{"compound": "hydroxylated m-HfO2(-111) with terminal and bridging OH coverages of 2.3 and 2.3 nm⁻²", "system": "surface Hf atom (bonded to 7 O; 1.6 Å below the adsorbate-free surface's top heavy atom) beside intact adsorbed aniline, coverage 0.76 per nm²", "method": "r²SCAN ΔSCF on r²SCAN+rVV10 geometries", "remark": "its lab check passed, but had no case like this; less sure for a transition metal in a compound", "core-level Hf 4f7/2 binding-energy shift (relative to the substrate's own line) [eV]": 0.30, "initial-state part of the Hf 4f7/2 shift (relative to the substrate's own line) [eV]": 0.18, "final-state (screening) part of the Hf 4f7/2 shift (relative to the substrate's own line) [eV]": 0.12}